Calculated properties

orthorhombic Ba2TaNO3 in Cmcm by DFT-PBEsol (remark: doubtful: two programs disagree under PBEsol) -> lowest Γ-point phonon frequency excluding acoustic modes (imaginary reported as negative) 43.16 1/cm
monoclinic SrZn4S5 in C2/m by DFT-r2SCAN -> lowest Γ-point phonon frequency excluding acoustic modes (imaginary reported as negative) -114.8 1/cm, average high-frequency dielectric constant 7.177, orientationally averaged refractive index in the long-wavelength limit 2.679
Al2TeSe4 in I4/m by PET-OMat-S (machine-learned potential) -> lowest Γ-point phonon frequency excluding acoustic modes (imaginary reported as negative) 98.25 1/cm, average κL at 300 K 4.363 W/m-K, basal-plane (⊥ c) lattice thermal conductivity at T = 300 K 3.862 W/m-K, lattice contribution to the c-axis thermal conductivity at 300 K 5.365 W/m-K, direction-averaged lattice contribution to the thermal conductivity at 300 K with every element isotopically pure 4.462 W/m-K
Nb4Ni in Fmmm by SevenNet-l3i5 (machine-learned potential) (remark: doubtful: it relaxed to a cell whose proportions differ from the given one's by over 8%) -> lowest Γ-point phonon frequency excluding acoustic modes (imaginary reported as negative) 63.57 1/cm
orthorhombic Y2MnCo2 in Immm by DFT-PBEsol -> lowest Γ-point phonon frequency excluding acoustic modes (imaginary reported as negative) 111.8 1/cm
Ba2ZnWO6 in Fm-3m, +2.4% biaxial strain in the (110) plane by DFT-PBEsol -> lowest Γ-point phonon frequency excluding acoustic modes (imaginary reported as negative) 86.88 1/cm
trigonal In4N3Sb in P3m1 by PET-OMat-S (machine-learned potential) -> lowest Γ-point phonon frequency excluding acoustic modes (imaginary reported as negative) 22.79 1/cm
cubic LiLaRhSb in F-43m by PET-OMAD-S (machine-learned potential) -> lowest Γ-point phonon frequency excluding acoustic modes (imaginary reported as negative) 68.27 1/cm